First-principles data

anatase TiO2, F_O defect, charge +1, atom: Ti with 5 O at 1.87 to 1.94 Å and 1 F at 2.20 Å, 2.2 Å from the defect
functional: r2SCAN ΔSCF
remark: such values missed their lab check, which had only other elements
Ti 2p binding energy shift with respect to the pristine bulk: 0.18 eV
initial-state component of the titanium 2p XPS chemical shift, referenced to the defect-free host: 0.16 eV
final-state term of the Ti 2p CLS (referenced to the defect-free bulk): 0.02 eV

the gas-phase reaction SiCl(CH3)3 + Si(NH2)4 → Si(CH3)3(NHSi(NH2)3) + HCl, second reactant: a molecular model of an amino group; surface modeled: silicon nitride
functional: transition-state theory with Eckart tunneling on PBE0-D3(BJ)//ωB97X-D3(BJ)
remark: not checked against measurements
log10 of the high-pressure-limit rate constant (cm³ molecule⁻¹ s⁻¹) at 100 °C: -25.5
log10 of the high-pressure-limit rate constant (cm³ molecule⁻¹ s⁻¹) at 200 °C: -23.4
log10 of the high-pressure-limit rate constant (cm³ molecule⁻¹ s⁻¹) at 300 °C: -22.0
log10 of the high-pressure-limit rate constant (cm³ molecule⁻¹ s⁻¹) at 400 °C: -21.0

gas-phase dissociation BH2(NHMe)⁺ → BH(NHMe)⁺ + H
functional: ωB97M-V//ωB97X-D3(BJ)
remark: not checked against measurements
D(0 K): 1.33 eV

organosilicate glass (SiCOH) with one methyl group to three Si (modelled as Si30C10O55H30), reaction Si-O + H2 → Si-H + H-O of one molecule with one Si-O bond, at one 1.6 Å bond picked as typical, with the attacked Si bonded to 4 O, and the leaving O to 2 Si at an angle of 164° to the bond
functional: r2SCAN on r2SCAN+rVV10 geometries
remark: not checked against measurements; the glass is a bond-switching model
relative energy ΔE of the reactant complex (free gas + empty glass = 0): 0.02 eV